DFT results

unsupported (111) nanosheet comprising 6 cationic layers of m-ZrO2 (P21/c), bare, doped with 2 Gd for Zr and 1 O vacancy per 49 Å² cell, dopants in the outermost cation layer / r²SCAN+rVV10 (remark: not checked against measurements) / mean effective coordination number of Gd: 5.5 / mean bond length of Gd: 2.313 Å / mean Bader charge of Gd: 2.14 e / shortest distance from Gd to Gd: 3.69 Å / shortest distance from Gd to O vacancy: 1.93 Å / mean change in the bond vectors far from the dopants: 0.01 Å